DFT results

| formula | symmetry | functional | adsorption energy of C by HSE06+D4 [eV] |
|---|---|---|---|
| (10-10)-oriented hexagonal LiBaP surface | P63/mmc, No. 194 | the study of adsorption in HSE06+D4 (starting from r2SCAN's structures) | 4.00 |